First-principles data

Boltzmann equation in the hybrid HSE06 gives tetragonal Be3CoS4 (I-42m) (temperature: 300) an avg. phonon linewidth/frequency (300 K, BTE, HSE06) of 0.38 % and a coherence (tunnelling) conductivity normalised to total κ_L at room temperature (HSE06 + BTE) of 0.28 %.
DFT-r2SCAN predicts that rhombohedral CdMn5Al4As4Se6 (R3m) has an enthalpy of formation of -0.8 eV/atom.
r2SCAN+U predicts that orthorhombic AgMnVO5 (Pbam) has a theoretical density of 5.45 g/cm3 and an energy relative to competing phases of 62 meV atom⁻¹.
DFT-r2SCAN predicts that a (112)-oriented tetragonal CdZn2As2 surface (I4_1/acd) has a VBM depth below vacuum of 4.5 eV.
DFT-r2SCAN predicts that a (211)-oriented cubic LiCd3 surface (Pm-3m) has a γ_surf of 0.6 J/m^2.
DFT-r2SCAN gives a (01-13)-oriented trigonal V2CH surface (P-3m1) a γ_surf of 2.4 J/m^2.
r2SCAN+rVV10 gives triclinic Os4Te3Se5 (P1) a K_0 of 161 GPa.
DFT-r2SCAN predicts that monoclinic CaLaTi2O5N (Pc) has a net magnetization of 0.0 μB/atom.